Simulation summary

The reaction Si-H + CH3OH → Si-OCH3 + H2 of one molecule with one Si-H bond in a-Si:H (10% H, H12Si108 cell) (at one 1.5 Å bond picked for a low transition state, with the attacked Si bonded to H at 1.50, Si at 2.35, Si at 2.45 and Si at 2.49 Å, and the leaving H to 1 Si, in the product) was studied in r2SCAN+rVV10 (remark: a learned potential made the glass), where its Bader atomic charge Q of the attacked silicon centre equals 0.83 e and its net atomic charge of the molecule's O from Bader analysis equals -1.39 e.

The reaction Si-N + CH3OH → Si-OCH3 + H-N of one molecule with one Si-N bond in amorphous SiBCN with 8% H (modelled as Si28B24N54C8H10) (at one 1.79 Å bond picked as typical, with the attacked Si bonded to 4 N, and the leaving N to 3 Si at angles of 114° and 132° to the bond, in the product) was studied in r2SCAN+rVV10 (remark: the glass is a bond-switching model; other bonds change too; the attacked bond doesn't fully break), where its Bader atomic charge Q of the attacked silicon centre equals 3.08 e, its Bader effective charge of the departing N atom equals -2.01 e, its net atomic charge of the molecule's O from Bader analysis equals -1.44 e and its transferred-H Bader charge equals 0.45 e.